Task: estimate the DFT-PBEsol result for the (100) EuNiGe3 surface (I4mm) (t_film = 6.4 Å).
Answer: magnetic moment 1.37 μB/atom

Task: estimate the DFT-HSE06 result for a (001) thin film of Fe5Co6Al (~12 Å thick ({110} of the parent cubic lattice)).
Answer: magnetic moment 2.08 μB/atom

Task: estimate the LDA (VWN) result for a nanosheet of Mn2GeI6 (P-31m) (1-layer) (remark: not the ground state).
Answer: magnetic moment 1.11 μB/atom

Q: What does DFT-PBEsol give for the (11-20) KPrO2 surface (R-3m) (t_film = 3.6 Å)?
A: The magnetic moment is 0.49 μB/atom.

Q: What does DFT (LDA) give for the (010) surface of Cr2Ag2SbS6 (C2/m) (5.4 Å film)?
A: The magnetic moment is 0.45 μB/atom.

Task: estimate the DFT-r2SCAN result for the (010) MnPt6Zn5 surface (Cmmm) (t_film = 12.0 Å) (remark: not the ground state).
Answer: magnetic moment 0.37 μB/atom

Q: What does DFT-HSE06 give for alpha-TeVO4?
A: The magnetic moment is 0.17 μB/atom.

Q: What does HSE06+D3(BJ) give for HfVS2Se2 (Cm)?
A: The magnetic moment is 0.19 μB/atom.

Q: What does BLYP give for the (11-20) Ir3Ni surface (P-6m2) (t_film = 5.4 Å) (remark: doubtful)?
A: The magnetic moment is 0.12 μB/atom.

Q: What does HSEsol give for Mo3WReS9Te (Cm)?
A: The magnetic moment is 0.05 μB/atom.

Q: What does DFT-r2SCAN give for a (110) thin film of FePd2Zn (thickness of about 8 Å, with substitution of the outermost Zn by In)?
A: The magnetic moment is 0.87 μB/atom.

Task: estimate the DFT-r2SCAN result for FePd2Ni6 (C2/m).
Answer: magnetic moment 0.91 μB/atom

Q: What does PBEsol+SOC give for the (100) CePd2Si2 surface (I4/mmm) (t_film = 8.3 Å)?
A: The magnetic moment is 0.11 μB/atom.

Q: What does DFT-r2SCAN give for the (10-10) surface of HfCrP (P-62m) (11.4 Å film)?
A: The magnetic moment is 0.35 μB/atom.

Q: What does DFT-r2SCAN give for the (010) surface of Cu2V2O7 (Fdd2) (15.2 Å film) (remark: not the ground state)?
A: The magnetic moment is 0.18 μB/atom.

Q: What does PBEsol+SOC give for Pt4NiGa (Cmmm)?
A: The magnetic moment is 0.06 μB/atom.